Computed values

ZrCr2CP (space group Cmcm) by r2SCAN => bare Drude plasma energy 2.25 eV, lowest plasmon frequency 20.35 eV, solar energy absorption of an opaque layer 42 %, daylight transmittance of a 10 nm film 23 %, average interband ε₂ between 800 and 2500 nm 48
La3Ir7Cu2 (space group R-3m, No. 166) by r2SCAN => bare Drude plasma energy 2.50 eV, minimum unscreened plasma energy over polarizations 2.09 eV, lowest plasmon frequency 12.98 eV, plasmonic quality factor −ε_1/ε_2 at 633 nm 0.33, solar energy absorption of an opaque layer 36 %, daylight transmittance of a 10 nm film 18 %
YRuBN (space group P4/nmm, No. 129) by r2SCAN => bare Drude plasma energy 4.81 eV, minimum unscreened plasma energy over polarizations 2.12 eV, lowest plasmon frequency 16.93 eV, solar energy absorption of an opaque layer 43 %, daylight transmittance of a 10 nm film 43 %, spectral width of the indefinite-permittivity range 0.69 eV
VNiRhIr (space group Pmmm, No. 47) by r2SCAN => bare Drude plasma energy 4.49 eV, minimum unscreened plasma energy over polarizations 4.17 eV, plasmonic quality factor −ε_1/ε_2 at 633 nm 0.15, solar energy absorption of an opaque layer 30 %, daylight transmittance of a 10 nm film 7 %, spectral width of the indefinite-permittivity range 0.00 eV
Sc4AuC3 (space group P63/mmc, No. 194) by r2SCAN => bare Drude plasma energy 2.64 eV, minimum unscreened plasma energy over polarizations 1.30 eV, lowest plasmon frequency 12.10 eV, plasmonic quality factor −ε_1/ε_2 at 633 nm 0.07, solar energy absorption of an opaque layer 45 %, daylight transmittance of a 10 nm film 23 %
Ca3Au8Si3 (space group C2/m, No. 12) by r2SCAN => bare Drude plasma energy 4.26 eV, minimum unscreened plasma energy over polarizations 3.44 eV, lowest plasmon frequency 12.16 eV, plasmonic quality factor −ε_1/ε_2 at 633 nm 0.41, solar energy absorption of an opaque layer 36 %, daylight transmittance of a 10 nm film 29 %
Y2ScMg3 (space group P4/mmm) by r2SCAN => bare Drude plasma energy 3.62 eV, minimum unscreened plasma energy over polarizations 3.53 eV, lowest plasmon frequency 11.58 eV, plasmonic quality factor −ε_1/ε_2 at 633 nm 0.13, solar energy absorption of an opaque layer 44 %, daylight transmittance of a 10 nm film 28 %
Ca2CuAg (space group P21/m, No. 11) by r2SCAN => bare Drude plasma energy 4.93 eV, minimum unscreened plasma energy over polarizations 4.19 eV, lowest plasmon frequency 8.69 eV, plasmonic quality factor −ε_1/ε_2 at 633 nm 0.84, solar energy absorption of an opaque layer 30 %, daylight transmittance of a 10 nm film 42 %
AgNi4Se8 (space group F-43m, No. 216) by r2SCAN => bare Drude plasma energy 2.50 eV, lowest plasmon frequency 19.25 eV, plasmonic quality factor −ε_1/ε_2 at 633 nm 0.12, solar energy absorption of an opaque layer 48 %, daylight transmittance of a 10 nm film 36 %, average interband ε₂ between 800 and 2500 nm 28
SrCaCuGeSi2 (space group Fmmm, No. 69) by r2SCAN => bare Drude plasma energy 1.91 eV, minimum unscreened plasma energy over polarizations 1.47 eV, lowest plasmon frequency 13.53 eV, solar energy absorption of an opaque layer 58 %, daylight transmittance of a 10 nm film 26 %, spectral width of the indefinite-permittivity range 0.00 eV
TiNi5Si (space group P4/mmm, No. 123) by r2SCAN => bare Drude plasma energy 2.72 eV, minimum unscreened plasma energy over polarizations 2.62 eV, lowest plasmon frequency 12.95 eV, solar energy absorption of an opaque layer 38 %, daylight transmittance of a 10 nm film 11 %, spectral width of the indefinite-permittivity range 0.00 eV
Mg2Ag3Sn2 (space group Immm, No. 71) by r2SCAN => bare Drude plasma energy 6.60 eV, minimum unscreened plasma energy over polarizations 6.38 eV, lowest plasmon frequency 11.02 eV, plasmonic quality factor −ε_1/ε_2 at 633 nm 0.56, solar energy absorption of an opaque layer 28 %, daylight transmittance of a 10 nm film 25 %